At the PBEsol, with HSE06's band energies level, MgAl2SiN4 (Pmn21, orthorhombic) (carriers: holes) shows a hole mobility from full matrix elements, along the best axis of 32 cm²/(V s), a weighted hole mobility, the mobility times the density-of-states mass to the power 3/2 of 120 cm²/(V s), a momentum relaxation time of holes of 22 fs, a size of the Seebeck coefficient with 10¹⁸ holes per cm³, by that model of 590 μV/K, an acoustic phonons' share of the holes' resistance, to the nearest 5% of 25 % and a holes' density-of-states mass on HSE06's bands of 3.12 mₑ.
At the PBEsol, with HSE06's band energies level, Ag2CdSiTeS3 (Cm) shows a hole mobility from full matrix elements, along the best axis of 39 cm²/(V s), a size of the Seebeck coefficient with 10¹⁸ holes per cm³, by that model of 550 μV/K, a holes' density-of-states mass on HSE06's bands of 1.82 mₑ, a weighted electron mobility, the mobility times the density-of-states mass to the power 3/2 of 35 cm²/(V s), a weighted hole mobility, the mobility times the density-of-states mass to the power 3/2 of 52 cm²/(V s) and an ambipolar mobility of 39.9 cm²/(V s).
At the PBEsol, with HSE06's band energies level, Al2CS (P-3m1, trigonal) (carriers: holes) shows a hole mobility from full matrix elements, along the best axis of 18 cm²/(V s), a hole mobility in the basal plane, where the crystal is tetragonal, trigonal or hexagonal of 18 cm²/(V s), a hole mobility along c, where the crystal is tetragonal, trigonal or hexagonal of 0.0 cm²/(V s), a weighted hole mobility, the mobility times the density-of-states mass to the power 3/2 of 150 cm²/(V s), a momentum relaxation time of holes of 15 fs and a size of the Seebeck coefficient with 10¹⁸ holes per cm³, by that model of 620 μV/K.
According to PBEsol, with HSE06's band energies, ZnAl2GeN4 (Pmn21) (carriers: both) has a hole mobility from full matrix elements, along the best axis of 70 cm²/(V s), a weighted hole mobility, the mobility times the density-of-states mass to the power 3/2 of 130 cm²/(V s), a momentum relaxation time of holes of 31 fs, a size of the Seebeck coefficient with 10¹⁸ holes per cm³, by that model of 570 μV/K, an acoustic phonons' share of the holes' resistance, to the nearest 5% of 20 % and a holes' density-of-states mass on HSE06's bands of 2.56 mₑ.